nevskite (BiSe) in P-3m1, S substituting for Se (site 1 of 3), 1 in 18 by SevenNet-0+D3(BJ) (machine-learned potential) => energy of substitution -0.1 eV
Sc<sub>3</sub>AlN<sub>4</sub> in I4/mmm, substitutional titanium impurity at the scandium site (site 2 of 2), 1/12 substitution by PET-MAD-S 1.6+D3(BJ) (machine-learned potential) => energy of substitution 0.7 eV
ZrTi<sub>3</sub>O<sub>8</sub> in Pm, substitutional tantalum impurity at the titanium site (site 3 of 3), 1/6 substitution by GGA-PBEsol => energy of substitution 1.3 eV
InGa<sub>3</sub>Te<sub>4</sub> in P3m1, substitutional iron impurity at the gallium site (site 1 of 3), 1/12 substitution by PET-OMat-S+D3(BJ) (machine-learned potential) => energy of substitution 1.7 eV
LaIrSi<sub>3</sub> in I4mm, substitutional aluminum impurity at the silicon site (5-fold site), 1/15 substitution by r²SCAN => energy of substitution 0.2 eV
Zn<sub>4</sub>SO<sub>3</sub> in P-43m, substitutional fluorine impurity at the oxygen site, 1/12 substitution by revPBE+D3 (remark: doubtful: it includes the strain energy of another functional's geometry) => energy of substitution -0.2 eV
Ti<sub>2</sub>CSn MAX phase, substitutional germanium impurity at the tin site, biaxially strained by +1.6% in the ordered crystal's own (0001) plane, 1 out of 8 by GGA-PBEsol => energy of substitution -0.1 eV
Ga4Al2As5Sb in P3m1, Te substituting for As (site 2 of 5), 1 in 15 by GGA-PBEsol (remark: doubtful: it includes the strain energy of another functional's geometry) => energy of substitution 0.9 eV
TiNiSi<sub>2</sub> in P4/mmm, substitutional niobium impurity at the titanium site, 1/8 substitution by GGA-PBE (remark: doubtful: it includes the strain energy of another functional's geometry) => energy of substitution 0.6 eV
ScInAlN<sub>3</sub> in P3m1, substitutional tin impurity at the indium site, 1/4 substitution by MACE-MPA-0 (machine-learned potential) => energy of substitution 0.7 eV
Al<sub>8</sub>As<sub>7</sub>Sb in C2, substitutional gallium impurity at the aluminum site (site 2 of 4), 1/16 substitution by LDA (remark: doubtful: it includes the strain energy of another functional's geometry) => energy of substitution 0.3 eV
TaNb<sub>2</sub>N<sub>3</sub> in Cm, substitutional sulfur impurity at the nitrogen site (next to 3 Nb and 3 Ta), 1/18 substitution by GGA-PBEsol => energy of substitution 2.3 eV
argutite (GeO<sub>2</sub>), substitutional bismuth impurity at the germanium site, 1/8 substitution by GGA-PBEsol => energy of substitution 4.2 eV
Ge<sub>2</sub>SbAlTe<sub>5</sub> in P3m1, substitutional zinc impurity at the aluminum site, 1/4 substitution by GGA-PBEsol (remark: doubtful: it includes the strain energy of another functional's geometry) => energy of substitution 0.6 eV
Zn<sub>2</sub>GaAl<sub>3</sub>O<sub>8</sub> in R-3m, substitutional indium impurity at the zinc site, 1/4 substitution by PBE+D3(BJ) (remark: doubtful: it includes the strain energy of another functional's geometry) => energy of substitution 2.3 eV
GeSi<sub>7</sub> in Pm, substitutional gallium impurity at the silicon site (site 7 of 7), 1/28 substitution by GGA-PBEsol (remark: doubtful: it includes the strain energy of another functional's geometry) => energy of substitution 0.5 eV